{"compound": "amorphous InGaZnO4 (a-InGaZnO4)", "system": "In atom (neighbours O at 2.10, 2.16, 2.21 and 2.24 Å; H at 2.16 Å; nearest metal Zn at 2.79 Å; 1.94 Å from the defect) with the most spin in its sphere at an O vacancy holding one H (charge 0; as H on metal; the missing O was bonded to 3 In and 1 Zn; nearest metals Zn at 1.8 Å, In at 1.9 Å, In at 2.3 Å, In at 2.3 Å and Ga at 3.5 Å)", "method": "r2SCAN", "remark": "a learned potential made the glass; it may ionize in a larger cell; this form is never the stable one in HSE06", "net s spin on the atom (in its PAW sphere) [electrons]": 0.125, "net p spin on the atom (in its PAW sphere) [electrons]": 0.066, "net d spin on the atom (in its PAW sphere) [electrons]": 0.005}